DFT results

Calculations on triclinic Y2TiMoCSi2 in #1 with GGA-PBEsol yield a volume per atom of 17.4 A^3/atom.
With vdW-DF, we obtain for tetragonal Y2NP in #129 (at a pressure of 2 GPa) a density of states N(E) averaged over approximately EF ± 0.2 eV of 0.072 states/eV per atom.
With GGA-PBEsol, we obtain for tetragonal Ti8Fe6IrRh in #139 a volume per atom of 13.0 A^3/atom.
Calculations on C18H10Cl2O2Te2 in P21/c with r2SCAN+D4 yield a formation energy per atom of -0.10 eV atom⁻¹.